First-principles data

| formula | system | method | remark | lowest-formation-energy charge state with the Fermi level at the valence band edge of amorphous In2O3 [e] | charge state of lowest formation energy at the conduction band minimum of amorphous In2O3 [e] |
|---|---|---|---|---|---|
| O vacancy with extra NH, near the a-HfO2/a-In2O3 interface | 2.0 Å into the amorphous HfO2 from interface 1 | HSE06 | one site in one model; shallow levels aren't counted; the passivant doesn't stay bonded at the defect; includes a wider rearrangement of the stack | 4 | 0.00 |